DFT results

formula  symmetry  system  theory  remark  result
AlCl3 adsorbed on GaN(10-10), with one F on each top Ga and one H on each top N  -  coverage 1.01 per nm², intact  HSE06-D3//r²SCAN+rVV10  not checked against measurements; at best metastable, as a reacted form is lower in r2SCAN+rVV10  E_ads (vs. ½ Al₂Cl₆) -1.00 eV
NiAl  Pm-3m  Ga migration by the vacancy mechanism, on Al's site, paired with a vacancy of Al  PBEsol on r²SCAN geometries  the same calculation in r2SCAN missed its lab check; an upper bound  Q at fixed vacancy concentration 1.90 eV
an adatom of O on free-standing monolayer MoS2 (2H) under 2% biaxial compression  -  -  rev-vdW-DF2  such values missed their lab check  acceptor ionization energy (0/-1) 2.08 eV; transition level ε(0/-1) measured down from the CBM -0.27 eV; CTL (0/-1) w.r.t. vacuum -3.98 eV
diamond cubic silicon  Fd3̄m  osmium in an interstitial position (Osᵢ), charge +1, spin 1/2, about D2d symmetry, nucleus: Si with 4 Si at 2.36 to 2.40 Å and 1 Os at 2.71 Å, 2.71 Å from the atom with the most spin, mean of 4 alike  r²SCAN on HSE06 geometries  sensitive to the k-mesh  N↑ − N↓ in the atom's Voronoi cell 0.000 electrons
(100)-oriented Si₀.₅Ge₀.₅ with a bare surface (tilted dimers, p(2×2) superstructure)  -  surface Si atom (bonded to 3 Ge, and to Cl of the adsorbate; 0.5 Å below the adsorbate-free surface's top heavy atom) beside reacted HCl (split into Cl (on Si) and H (on Ge)), coverage 0.82 per nm²  r²SCAN+rVV10  one random arrangement of the alloy; other products may be lower  shortest Si-Ge bond distance 2.39 Å; distance from Si to its farthest bonded Ge neighbor 2.45 Å; Si(surface)-Cl(adsorbate) bond distance 2.08 Å
gas-phase reaction Ir(dmamp)3 → Ir(dmamp)2 + dmamp  -  dmamp: 1-dimethylamino-2-methyl-2-propoxo  PBE0-D3(BJ)  -  d_reactant(Ir-O), leaving ligand 1.999 Å; d_reactant(Ir-N), leaving ligand 2.238 Å; total Wiberg-Mayer bond index to the leaving ligand 0.89; QTAIM charge of the leaving ligand in the reactant -0.44 e; unrelaxed electronic dissociation energy 496 kJ/mol
third transition state in the aqueous cleavage of the Ge-Ge bond of Ge(GeH3)(OH)2-GeH3 (a cluster model of germanium) by H3PO4  -  3 further explicit waters, etchant at 1 mol/L, associative path; at this point: 2 H transfers  ωB97M-V/SMD//B3LYP-D4  -  intrinsic atomic orbital (IAO) charge on the Ge center 1.34 e; net atomic charge of the leaving Ge from IAO population analysis -0.21 e
aqueous half-reaction [MoOF2(OH)(H2O)2] + H⁺ + e⁻ ⇌ [MoF2(OH)2(H2O)2]  -  -  r²SCAN-D4/SMD//B3LYP-D4 with 12 explicit outer waters  the method's mean absolute error on like measurements is 0.30 V  standard redox potential (vs. SHE) -0.57 V
the reaction RhCl3* + AlCl2* → AlCl3* + RhCl2* on Al/Rh-terminated RhAl(110)  -  -  RPBE//rev-vdW-DF2  this method puts whole depositions too far uphill  reaction energy with each species adsorbed separately -0.84 eV
gas-phase dissociative electron attachment e⁻ + SiMe3(NHMe) → SiMe2(NHMe)⁻ + CH3  -  -  B2GP-PLYP-D3(BJ)//ωB97X-D3(BJ)  not checked against measurements  0 K thermochemical threshold energy 3.12 eV
pristine cobalt (0001) substrate  -  C atom (in C7H10Pt; bonded to H and 2 C; one of 2 alike) of reacted Pt(MeCp)Me3 (split into C7H10Pt (on Co) and 2 × CH3 (on Co)), coverage 1.19 per nm²  RPBE ΔSCF on r²SCAN+rVV10 geometries  not checked against measurements; other products may be lower  core-level C 1s binding-energy shift (relative to C bonded to H, 2 C and Pt in gaseous Pt(MeCp)Me3, 1.42, 1.43 and 2.33 Å from its heavy neighbours, after adding the adsorbate-free surface's work function) -1.47 eV
amorphous WO₃ with 4.1 OH/nm² (model of the native oxide on W)  -  reaction O-[C3H9Si]* + Hf(NMe2)4 → O-Hf(NMe2)3* + [C3H9Si]NMe2 (Hf(NMe2)4 = tetrakis(dimethylamido)hafnium) at a full inhibitor layer of (dimethylamino)trimethylsilane (bound by SiMe3(NMe2) + H* → SiC3H9* + C2H7N; 2.7 per nm²), 1.46 nm² cell, gas at 10 Pa  transition-state theory on rev-vdW-DF2//r²SCAN+rVV10  not checked against measurements; a lower path may exist; a surface atom is drawn up, over an unknown barrier; an unconfirmed saddle; one patch of a glass that a learned potential made; with estimated vibrations  base-10 logarithm of the per-site net rate in s⁻¹ at 150 °C, assuming no competing reactions -29.2; base-10 logarithm of the per-site net rate in s⁻¹ at 250 °C, assuming no competing reactions -24.7; base-10 logarithm of the per-site net rate in s⁻¹ at 350 °C, assuming no competing reactions -21.6
the gas-phase dissociative electron attachment e⁻ + HfCl(NH2)3 → HfCl(NH2)2 + NH2⁻  -  -  ωB97M-V//ωB97X-D3(BJ)  not checked against measurements  0 K thermochemical threshold energy 3.98 eV
reduced-density amorphous InGaZnO₄ (ρ = 5.24 g cm⁻³)  -  O atom (bonded to 1 In, 1 Ga and 1 Zn; 3.58 Å from the defect) at an O vacancy (charge 0; the missing O was bonded to 1 Ga and 2 Zn; nearest metals Ga at 1.4 Å, Zn at 1.6 Å, Zn at 2.4 Å, Zn at 3.2 Å and In at 3.5 Å)  LAK on r²SCAN geometries  such values missed their lab check; a learned potential made the glass  C_Q (e²qQ/h) of ¹⁷O 4.81 MHz
monoclinic zirconia  P2₁/c  aluminum dopant on a zirconium site next to hydrogen in an interstitial position (Al_Zr–Hᵢ), in its lowest form at each charge  DD-r²SCAN  not checked against measurements  algebraically smallest eigenvalue of P_ij, the elastic dipole tensor, in the 0 charge state (positive if the crystal expands) -12.2 eV; P_2 (q = 0), elastic dipole tensor eigenvalue with P_1 ≤ P_2 ≤ P_3 (positive for expansion) -3.9 eV; P_1 in the 0 charge state (elastic dipole principal values ordered P_1 ≥ P_2 ≥ P_3, positive for dilatation of the crystal) 2.3 eV
perovskite BaTiO3  -  (001) film clamped to the lattice of SrMoO3, space group Cm  HSE06 on r²SCAN+rVV10 geometries  not checked against measurements  calculated energy band gap 3.54 eV